According to PET-OMAD-S (machine-learned potential), rhombohedral In2Al5P6As [R3m] has a formation energy per atom of -0.43 eV per atom.